Simulation summary

bare W(110), HfCl4 adsorbed on a full inhibitor layer of trimethoxy(phenyl)silane (bound by SiPh(OMe)3 → SiC9H13O3* + ½ H2; 1.3 per nm²), 1.48 nm² cell | r2SCAN+rVV10 (remark: the inhibitors move aside, over an unknown barrier) | shortest distance from the molecule's Cl to the surface's W: 2.53 Å | shortest distance from the molecule's Hf to the surface's W: 2.87 Å | height of the precursor's Hf above the undisturbed layer's top heavy atom: -2.6 Å | net Bader charge of the adsorbed molecule: -0.78 e